Computed values

transition-state theory on rev-vdW-DF2//r2SCAN+rVV10 predicts that the reaction Hf(NMe2)4 → C8H23HfN4* + H* (by C-H scission; Hf(NMe2)4 = tetrakis(dimethylamido)hafnium) at a full inhibitor layer of isopropanol (bound by iPrOH → C3H7O* + ½ H2; 3.8 per nm²) on clean Ru(0001) (1.57 nm² supercell, gas pressure 10 Pa) (remark: not checked against measurements; an unconfirmed saddle; assumes that the H is carried off; the inhibitors move aside, over an unknown barrier; with estimated vibrations) has a log10(r_net / s⁻¹) per site at 150 °C, competing reactions neglected of -14.6, a log10(r_net / s⁻¹) per site at 250 °C, competing reactions neglected of -13.1 and a log10(r_net / s⁻¹) per site at 350 °C, competing reactions neglected of -12.1. transition-state theory on ωB97M-V//r2SCAN+rVV10 gives the reaction O-[C4H12NSi]* + HfCl4 → O-HfCl3* + [C4H12NSi]Cl at a full inhibitor layer of bis(dimethylamino)dimethylsilane (bound by SiMe2(NMe2)2 + H* → SiC4H12N* + C2H7N; 3.1 per nm²), less one molecule per cell, on a-Ta2O5 with an OH site density of 4.7 sites/nm² (1.27 nm² supercell, gas pressure 10 Pa) (remark: not checked against measurements; one patch of a glass that a learned potential made; other bonds change too; the slab has a lower form; with estimated vibrations) a log10(r_net / s⁻¹) per site at 150 °C, competing reactions neglected of -6.5, a log10(r_net / s⁻¹) per site at 250 °C, competing reactions neglected of -5.4 and a log10(r_net / s⁻¹) per site at 350 °C, competing reactions neglected of -4.7. transition-state theory on rev-vdW-DF2//r2SCAN+rVV10 predicts that the reaction O-H* + ZrCp(NMe2)3 → O-Zr(C5H5)(NMe2)2* + HNMe2 (with further changes of bonds; ZrCp(NMe2)3 = (cyclopentadienyl)tris(dimethylamido)zirconium) on a-SiO2 with an OH site density of 4.1 sites/nm² (1.45 nm² supercell, gas pressure 10 Pa) (remark: this method missed its lab check on sticking probabilities; an upper limit; no saddle was found; one patch of a glass that a learned potential made; other bonds change too; the slab has a lower form) has a log10(r_net / s⁻¹) per site at 150 °C, competing reactions neglected of 4.2, a log10(r_net / s⁻¹) per site at 250 °C, competing reactions neglected of 4.1, a log10(r_net / s⁻¹) per site at 350 °C, competing reactions neglected of 4.1 and a log10(r_net / s⁻¹) per site at 450 °C, competing reactions neglected of 4.1. transition-state theory on rev-vdW-DF2//r2SCAN+rVV10 gives the reaction N-H* + Ru(EtCp)2 → N-Ru(EtCp)* + EtCpH (Ru(EtCp)2 = bis(ethylcyclopentadienyl)ruthenium) at a full inhibitor layer of hexafluoroacetylacetone (enol) (bound by Hhfac + NH2* → C5HO2F6* + NH3; 1.7 per nm²), less one molecule per cell, on amorphous Si3N4 with 4.3×10¹⁴ cm⁻² NH2 and 4.3×10¹⁴ cm⁻² NH (1.16 nm² supercell, gas pressure 10 Pa) (remark: not checked against measurements; its edge-sharing tetrahedra may be unusually reactive; one patch of a glass that a learned potential made; the slab has a lower form; with estimated vibrations) a log10(r_net / s⁻¹) per site at 150 °C, competing reactions neglected of -18.3, a log10(r_net / s⁻¹) per site at 250 °C, competing reactions neglected of -15.1 and a log10(r_net / s⁻¹) per site at 350 °C, competing reactions neglected of -12.9. transition-state theory on r2SCAN+rVV10 gives the reaction O-H* + Hf(MeCp)2Me2 → O-Hf(MeCp)2Me* + CH4 (Hf(MeCp)2Me2 = dimethylbis(methylcyclopentadienyl)hafnium) at a full inhibitor layer of acetic acid (bound by AcOH + OH* → C2H3O2* + H2O; 6.7 per nm²), less one molecule per cell, on a-HfO2 with an OH site density of 6.7 sites/nm² (1.19 nm² supercell, gas pressure 10 Pa) (remark: not checked against measurements; a surface atom is drawn up, over an unknown barrier; an unconfirmed saddle; one patch of a glass that a learned potential made; with estimated vibrations) a log10(r_net / s⁻¹) per site at 150 °C, competing reactions neglected of -9.8, a log10(r_net / s⁻¹) per site at 250 °C, competing reactions neglected of -8.4 and a log10(r_net / s⁻¹) per site at 350 °C, competing reactions neglected of -7.4. transition-state theory on rev-vdW-DF2//r2SCAN+rVV10 gives the reaction MoCl5 → MoCl4* + Cl* at a full inhibitor layer of butyl(dimethylamino)dimethylsilane (bound by SiMe2(nBu)(NMe2) → SiC8H20N* + ½ H2; 2.0 per nm²) on clean Mo(110) (1.54 nm² supercell, gas pressure 10 Pa) (remark: not checked against measurements; an upper limit; other bonds change too; the adsorbed precursor is ionized, so this holds only at about one per cell; the inhibitors move aside, over an unknown barrier; with estimated vibrations) a log10(r_net / s⁻¹) per site at 250 °C, competing reactions neglected of 4.1, a log10(r_net / s⁻¹) per site at 400 °C, competing reactions neglected of 4.1 and a log10(r_net / s⁻¹) per site at 550 °C, competing reactions neglected of 4.0. transition-state theory on ωB97M-V//r2SCAN+rVV10 predicts that the reaction C4H12NOSi* + H2 → C4H13NOSi + H* at a full inhibitor layer of bis(dimethylamino)dimethylsilane (bound by SiMe2(NMe2)2 + H* → SiC4H12N* + C2H7N; 2.3 per nm²) on hydroxylated ZrO2(-111) in the monoclinic phase, with 4.5 bridging OH/nm² (1.33 nm² supercell, gas pressure 10 Pa) (remark: r2SCAN+rVV10 missed its lab check on layers' densities and losses; a higher saddle may lie on the way; other bonds change too; with estimated vibrations) has a log10(r_net / s⁻¹) per site at 150 °C, competing reactions neglected of -24.5, a log10(r_net / s⁻¹) per site at 250 °C, competing reactions neglected of -18.1, a log10(r_net / s⁻¹) per site at 350 °C, competing reactions neglected of -13.7 and a log10(r_net / s⁻¹) per site at 450 °C, competing reactions neglected of -10.8. transition-state theory on rev-vdW-DF2//r2SCAN+rVV10 predicts that the reaction O-[C4H12NSi]* + WF6 → O-WF5* + [C4H12NSi]F at a full inhibitor layer of bis(dimethylamino)dimethylsilane (bound by SiMe2(NMe2)2 + H* → SiC4H12N* + C2H7N; 1.8 per nm²) on a-Al2O3 with an OH site density of 7.2 sites/nm² (1.11 nm² supercell, gas pressure 10 Pa) (remark: not checked against measurements; an unconfirmed saddle; one patch of a glass that a learned potential made; the slab has a lower form; with estimated vibrations) has a log10(r_net / s⁻¹) per site at 250 °C, competing reactions neglected of -11.9, a log10(r_net / s⁻¹) per site at 400 °C, competing reactions neglected of -9.3 and a log10(r_net / s⁻¹) per site at 550 °C, competing reactions neglected of -7.5. transition-state theory on optB88-vdW//r2SCAN+rVV10 predicts that the reaction O-[C6H11]* + MoCl5 → O-MoCl4* + [C6H11]Cl at a full inhibitor layer of 3-hexyne (bound by hexyne + H* → C6H11*; 2.7 per nm²), less one molecule per cell, on a-MoO3 surface (4.1 OH nm⁻²) representing the native oxide of molybdenum (1.46 nm² supercell, gas pressure 10 Pa) (remark: not checked against measurements; a structure isn't fully relaxed; from a constrained structure, not a true saddle; one patch of a glass that a learned potential made; with estimated vibrations) has a log10(r_net / s⁻¹) per site at 250 °C, competing reactions neglected of -11.6, a log10(r_net / s⁻¹) per site at 400 °C, competing reactions neglected of -9.4 and a log10(r_net / s⁻¹) per site at 550 °C, competing reactions neglected of -8.0. transition-state theory on HSE06-D3(BJ)//r2SCAN+rVV10 predicts that the reaction OH* + AcOH → OAc* + H2O (AcOH = acetic acid) on Cu2O(100) with 5.6 bridging OH per 100 Å² (model for the native oxide on copper) (1.43 nm² supercell, gas pressure 10 Pa) (remark: r2SCAN+rVV10 missed its lab check on sticking probabilities) has a log10(r_net / s⁻¹) per site at 150 °C, competing reactions neglected of 3.4, a log10(r_net / s⁻¹) per site at 250 °C, competing reactions neglected of 2.9, a log10(r_net / s⁻¹) per site at 350 °C, competing reactions neglected of 2.5 and a log10(r_net / s⁻¹) per site at 450 °C, competing reactions neglected of 2.1. transition-state theory on r2SCAN+rVV10 predicts that the reaction [CH3O3S]* + Hf(NMe2)4 → NMe2* + [CH3O3S]Hf(NMe2)3* (Hf(NMe2)4 = tetrakis(dimethylamido)hafnium) at a full inhibitor layer of methanesulfonic acid (bound by MeSO3H → CH3SO3* + ½ H2; 6.1 per nm²), less one molecule per cell, on bare W(110) (1.48 nm² cell, gas at 10 Pa) (remark: not checked against measurements; a lower path may exist; an unconfirmed saddle; its electronic state is in doubt; the product can fall back, so it assumes a further step that takes 1 s; with estimated vibrations) has a log10(r_net / s⁻¹) per site at 150 °C, competing reactions neglected of -25.5, a log10(r_net / s⁻¹) per site at 250 °C, competing reactions neglected of -24.4 and a log10(r_net / s⁻¹) per site at 350 °C, competing reactions neglected of -23.7. transition-state theory on optB88-vdW//r2SCAN+rVV10 gives the reaction O-H* + Si(nPr)(OMe)3 → O-Si(nPr)(OMe)2* + MeOH (Si(nPr)(OMe)3 = trimethoxy(propyl)silane) on TiN(111) surface with a full O monolayer at bulk-continuation N sites, one in three O present as O-H (0.93 nm² supercell, gas pressure 10 Pa) (remark: r2SCAN+rVV10 missed its lab check on sticking probabilities; includes a surface proton's move) a log10(r_net / s⁻¹) per site at 150 °C, competing reactions neglected of -1.8, a log10(r_net / s⁻¹) per site at 250 °C, competing reactions neglected of -1.8, a log10(r_net / s⁻¹) per site at 350 °C, competing reactions neglected of -2.4 and a log10(r_net / s⁻¹) per site at 450 °C, competing reactions neglected of -2.9. transition-state theory on rev-vdW-DF2//r2SCAN+rVV10 predicts that the reaction HfCl4 → HfCl3* + Cl* at a full inhibitor layer of trimethoxy(propyl)silane (bound by Si(nPr)(OMe)3 → SiC6H15O3* + ½ H2; 1.8 per nm²) on bare Pt(111) (1.67 nm² cell, gas at 10 Pa) (remark: not checked against measurements; from a constrained structure, not a true saddle; the product can fall back, so it assumes a further step that takes 1 s; the top may be a constrained point on the way into the layer; with estimated vibrations) has a log10(r_net / s⁻¹) per site at 150 °C, competing reactions neglected of -3.7, a log10(r_net / s⁻¹) per site at 250 °C, competing reactions neglected of -5.0 and a log10(r_net / s⁻¹) per site at 350 °C, competing reactions neglected of -6.2. transition-state theory on optB88-vdW//r2SCAN+rVV10 predicts that the reaction [C4H9S]* + Ru(tmm)(CO)3 → [C4H9S]Ru(tmm)(CO)2* + CO (Ru(tmm)(CO)3 = tricarbonyl(trimethylenemethane)ruthenium) at a full inhibitor layer of butanethiol (bound by BuSH → C4H9S* + ½ H2; 6.1 per nm²), less one molecule per cell, on bare Cu(111) (1.48 nm² cell, gas at 10 Pa) (remark: not checked against measurements; a higher saddle may lie on the way; from a constrained structure, not a true saddle; with estimated vibrations) has a log10(r_net / s⁻¹) per site at 150 °C, competing reactions neglected of -26.6, a log10(r_net / s⁻¹) per site at 250 °C, competing reactions neglected of -21.6 and a log10(r_net / s⁻¹) per site at 350 °C, competing reactions neglected of -18.2. transition-state theory on ωB97M-V//r2SCAN+rVV10 gives the reaction Si-H* + SiHCl3 → Si-SiHCl2* + HCl on Si(110), with one H on each top Si atom (1.25 nm² cell, gas at 10 Pa) (remark: r2SCAN+rVV10 missed its lab check on sticking probabilities; with estimated vibrations) a log10(r_net / s⁻¹) per site at 150 °C, competing reactions neglected of -30.3, a log10(r_net / s⁻¹) per site at 250 °C, competing reactions neglected of -24.5, a log10(r_net / s⁻¹) per site at 350 °C, competing reactions neglected of -20.5 and a log10(r_net / s⁻¹) per site at 450 °C, competing reactions neglected of -17.7. transition-state theory on HSE06-D3(BJ)//r2SCAN+rVV10 predicts that the reaction MoF6 → MoF5* + F* on wz-CoO(0001) with 5.7 bridging OH nm⁻², as a model of the native oxide on cobalt (1.40 nm² supercell, gas pressure 10 Pa) (remark: r2SCAN+rVV10 missed its lab check on sticking probabilities; a higher saddle may lie on the way; a lower path may exist; a structure isn't fully relaxed; includes a rearrangement of the surface; its electronic state is in doubt; other bonds change too; the saddle may be that of another motion) has a log10(r_net / s⁻¹) per site at 150 °C, competing reactions neglected of -0.1, a log10(r_net / s⁻¹) per site at 250 °C, competing reactions neglected of 0.2, a log10(r_net / s⁻¹) per site at 350 °C, competing reactions neglected of 0.4 and a log10(r_net / s⁻¹) per site at 450 °C, competing reactions neglected of 0.6. transition-state theory on HSE06-D3(BJ)//r2SCAN+rVV10 gives the reaction OH* + EtOH → OEt* + H2O (EtOH = ethanol) on a-TiO2 with an OH site density of 4.1 sites/nm² (1.46 nm² supercell, gas pressure 10 Pa) (remark: r2SCAN+rVV10 missed its lab check on sticking probabilities; a lower path may exist; one patch of a glass that a learned potential made; the saddle may be that of another motion) a log10(r_net / s⁻¹) per site at 150 °C, competing reactions neglected of 2.3, a log10(r_net / s⁻¹) per site at 250 °C, competing reactions neglected of 2.6, a log10(r_net / s⁻¹) per site at 350 °C, competing reactions neglected of 2.8 and a log10(r_net / s⁻¹) per site at 450 °C, competing reactions neglected of 2.8. transition-state theory on optB88-vdW//r2SCAN+rVV10 predicts that the reaction Ru(EtCp)(NC4H4) → RuC11H13N(H)* (in which the surface's O-H bond parts, with what it took from the surface in brackets; Ru(EtCp)(NC4H4) = (ethylcyclopentadienyl)(pyrrolyl)ruthenium) on amorphous WO3 with 4.1 OH per nm² (a model of tungsten's native oxide) (1.46 nm² cell, gas at 10 Pa) (remark: r2SCAN+rVV10 missed its lab check on sticking probabilities; no saddle was found; one patch of a glass that a learned potential made; the product can fall back, so it assumes a further step that takes 1 s) has a log10(r_net / s⁻¹) per site at 150 °C, competing reactions neglected of 4.1, a log10(r_net / s⁻¹) per site at 250 °C, competing reactions neglected of 1.1, a log10(r_net / s⁻¹) per site at 350 °C, competing reactions neglected of -1.5 and a log10(r_net / s⁻¹) per site at 450 °C, competing reactions neglected of -3.3. transition-state theory on optB88-vdW//r2SCAN+rVV10 gives the reaction Hf(NMe2)4 → C8H23HfN4* + H* (by C-H scission; Hf(NMe2)4 = tetrakis(dimethylamido)hafnium) at a full inhibitor layer of trimethoxy(propyl)silane (bound by Si(nPr)(OMe)3 → SiC5H13O2* + CH3O*; 1.3 per nm²) on pristine C54-TiSi2(001) (1.57 nm² supercell, gas pressure 10 Pa) (remark: not checked against measurements; an unconfirmed saddle; assumes that the H is carried off; the slab has a lower form; with estimated vibrations) a log10(r_net / s⁻¹) per site at 150 °C, competing reactions neglected of -7.9, a log10(r_net / s⁻¹) per site at 250 °C, competing reactions neglected of -7.7 and a log10(r_net / s⁻¹) per site at 350 °C, competing reactions neglected of -7.6. transition-state theory on optB88-vdW//r2SCAN+rVV10 gives the reaction BuSH → SBu* + H* (by S-H scission; BuSH = butanethiol) on Ge(100)-(2×1):H with one H per dimer atom (1.28 nm² supercell, gas pressure 10 Pa) (remark: r2SCAN+rVV10 missed its lab check on sticking probabilities; the product can fall back, so it assumes a further step that takes 1 s) a log10(r_net / s⁻¹) per site at 150 °C, competing reactions neglected of -8.8, a log10(r_net / s⁻¹) per site at 250 °C, competing reactions neglected of -8.9, a log10(r_net / s⁻¹) per site at 350 °C, competing reactions neglected of -9.6 and a log10(r_net / s⁻¹) per site at 450 °C, competing reactions neglected of -10.2.